Computed values

Task: estimate the r²SCAN result for Ag2LiRhH6 (No. 164).
Answer: ρ 4.570 g/cm³, average nearest-neighbour interatomic distance 1.747 Å, lattice constant a 5.163 Å, lattice parameter c 5.220 Å and Ag–neighbour distance averaged over the 9 closest atoms 2.576 Å

Task: estimate the r²SCAN result for BaMgPO4F (No. 15).
Answer: ρ 4.289 g/cm³, average nearest-neighbour interatomic distance 1.761 Å, lattice constant a 6.893 Å, cell parameter along the b axis 9.270 Å, lattice parameter c 7.131 Å and lattice parameter β (conventional cell) 110.5 °

Q: What does r²SCAN give for NaIrS2 (No. 194)?
A: The ρ is 6.405 g/cm³, the average nearest-neighbour interatomic distance is 2.527 Å, the lattice constant a is 3.642 Å, the lattice parameter c is 12.61 Å and the average nearest-neighbor distance at the 6-coordinate Na site is 2.892 Å.

Q: What does r²SCAN give for TiRuAgPt (No. 47)?
A: The ρ is 12.48 g/cm³, the average nearest-neighbour interatomic distance is 2.709 Å, the lattice constant a is 3.709 Å, the cell parameter along the b axis is 3.950 Å, the lattice parameter c is 4.105 Å and the average nearest-neighbor distance at the 12-coordinate Ag site is 2.775 Å.